{"compound": "clean (2×2)-reconstructed GaAs(111)B surface", "system": "neutral O atom on As's site, cell cross-section 1.66 nm² parallel to the surface", "method": "RPBE//r²SCAN+rVV10", "remark": "r2SCAN+rVV10 missed its lab check; includes a rearrangement of the surface", "ΔE_seg, 5th atomic layer → threefold outermost-layer site (< 0 if favourable) [eV]": -0.68, "segregation energy, E(atomic layer 3) − E(atomic layer 5) [eV]": -0.23}